Computed values

Calculations on TiNb₂C₃ [C2/m, no. 12] with r2SCAN yield a shear modulus of 212 GPa and a Young's modulus of 514 GPa.
With r2SCAN, we obtain for Ga₂Zr₅N₃ [R-3m, no. 166] a shear modulus of 107 GPa and a Young's modulus of 266 GPa.